Computed values

compound	space group	case	theory	surface energy per unit area [J m⁻²]
Al1 Cu3 Ge1 S5	P1	(011)-oriented surface	DFT-r2SCAN	0.49
B2 C4 Cl1 F27 O1 S1 Si1	P1	(011)-oriented surface	r²SCAN+D4	0.07